{"compound": "FrRbI2", "space_group": "R-3m", "method": "r2SCAN meta-GGA", "r2SCAN gap without the coupling [eV]": 4.29}